Simulation summary

TaHfC$_{2}$(11$\bar{2}$0) slab (space group R$\bar{3}$m), 4.8 Å thick layer / PBE (remark: doubtful: it includes the strain energy of another functional's geometry) / specific surface energy: 3.69 J m⁻²
HCdOCl (space group P63mc), (11-20) surface, 3.7 Å film / HSE06@PBE / ionization potential: 8.76 eV